Simulation summary

hafnium vanadium phosphide HfV2P (#63), (100) surface plane, slab thickness = 6.7 Å by r²SCAN+SOC → density of states within about 0.2 eV of the Fermi level 0.881 states/eV per atom
Pt-Ag compound Pt2Ag3 (#166), (10-11) surface plane, slab thickness = 4.8 Å by optB88-vdW → density of states within about 0.2 eV of the Fermi level 0.522 states/eV per atom
calcium nickel germanide CaNiGe (#129), (100) surface plane, slab thickness = 10.3 Å by HISS → density of states within about 0.2 eV of the Fermi level 0.500 states/eV per atom
lanthanum palladium germanide LaPdGe2, (001)-oriented film, approximately 9 Å thick, with Lu on the outermost La sites by OFR2 → density of states within about 0.2 eV of the Fermi level 0.497 states/eV per atom